| Formula | Case | Functional | Remark | Result |
|---|---|---|---|---|
| Pt at the Σ3 (112)[1-10] symmetric tilt grain boundary in bcc Mo | one solute atom per 0.73 nm² | RPBE | only its sign in r2SCAN was checked against measurements | free-surface minus interface segregation energy per solute atom (Rice-Wang, negative = embrittling), with the most stable site on either fracture surface -0.73 eV |
| O segregated at the Σ5 (210)[001] symmetric tilt grain boundary in fcc Cu | areal solute density 1/0.86 nm⁻² | RPBE | only its sign in r2SCAN was checked against measurements | solute-induced change in the work of separation per solute atom in the Rice-Wang model, solute staying where cleavage leaves it (negative = embrittling) -0.96 eV |